First-principles data

huangite Al6CaH12O28S4
functional: r²SCAN+rVV10
mh* (ab plane): 3.7 m_0
mh* (∥ c): 39 m_0

C15H9NO6 [P2_1/m]
functional: r²SCAN+rVV10
N 2p electron count per atom (filled states): 1.9
N 2p-band center vs. VBM (occupied states): -8.37 eV

LaPd2Au3 [P6/mmm]
functional: r²SCAN
absorptive part of the interband relative permittivity at 3 eV: 9.5
absorptive part of the interband relative permittivity at 5 eV: 5.2

Ga3Mg2Pt2 [C2/m]
functional: r²SCAN
N(EF) with SOC: 0.25 per eV per atom

GaIrMnZn [F-43m]
functional: r²SCAN+SOC
m_orb(Mn) for M ∥ a: 0.030 μ_B
m_orb(Ir) for M ∥ a: 0.011 μ_B
m_orb(Ga) for M ∥ a: 0.002 μ_B

Ti3W3B4 [Amm2]
functional: r²SCAN
Re εr at 633 nm wavelength: 7.4
imaginary part of the dielectric function at 633 nm: 25

As6Ca3Hf2Ti [C2/m]
functional: r²SCAN
Ca 3d PDOS at EF (states/eV/Ca atom): 0.088
Hf 5d PDOS at EF (states/eV/Hf atom): 0.19
Ti 3d PDOS at EF (states/eV/Ti atom): 0.42
As 4s PDOS at EF (states/eV/As atom): 0.001
As 4p PDOS at EF (states/eV/As atom): 0.10

Bi6O20P4Sr [P-1]
functional: r²SCAN
average Bader charge of Sr: 1.68 e
average Bader charge of Bi: 2.06 e
average Bader charge of P: 3.86 e
average Bader charge of O: -1.47 e